Calculated properties

| crystal | symmetry | theory | result |
|---|---|---|---|
| La$_5$PS$_4$ | I4/mmm, no. 139 | r²SCAN+rVV10 | imaginary part of the interband dielectric function at 3 eV 3.4; imaginary part of the interband dielectric function at 5 eV 4.9 |
| K$_2$TcCl$_6$ | Fm$\bar{3}$m, no. 225 | r²SCAN+rVV10 | electric field gradient V$_{zz}$ at K 0.00 ×10²¹ V/m²; electric field gradient V$_{zz}$ at Tc -0.015 ×10²¹ V/m²; asymmetry parameter of the electric field gradient at Tc 0.00; magnitude of the Tc quadrupole coupling constant 0.046 MHz; highest NQR transition frequency for Tc 0.008 MHz; electric field gradient V$_{zz}$ at Cl 13.7 ×10²¹ V/m² |
| PtS$_4$F | P$\bar{1}$, no. 2 | r²SCAN+rVV10 | intralayer electron effective mass 0.96 m_e; density-of-states mass of conduction electrons 1.9 m_e; effective conduction band density of states (300 K) 6.4e+19 per cm³; energy offset of the second conduction band from the first 0.10 eV; effective hole mass 1.2 m_e; hole effective mass parallel to the layers 1.0 m_e |
| SrVRh$_2$ | P4/mmm, no. 123 | r²SCAN | net spin moment 0.18 μ_B/atom |
| Ba3Au2 | R-3 | r²SCAN | (ρλ)_max (worst transport axis) 44.1 ×10⁻¹⁶ Ω m²; transport spin polarization P$_t$ 6 % |
| NaPuP<sub>2</sub>O<sub>8</sub> | C2/m | HSE | calculated electronic band gap 1.90 eV |
| C18H14CuN8 | P-1 | r²SCAN+rVV10 shifted to the HSE06 gap | photon energy at which the direct absorption coefficient reaches 1 μm⁻¹ 4.41 eV; calculated absorption onset energy minus bandgap 0.42 eV; photon energy at which the direct absorption coefficient reaches 10 μm⁻¹ 5.67 eV; 589 nm absorption coefficient due to k-conserving transitions 0.00 per μm; ideal solar cell efficiency for a 0.5 μm thick absorber with direct absorption only 0.0 % |
| Fe$_2$VO$_4$ | C2/m, no. 12 | r²SCAN+U | m$_e$* at 3° from the ab-plane normal 4.3 m_e; electron effective mass at 3° from the a axis 7.0 m_e; m$_e$* along b 12 m_e |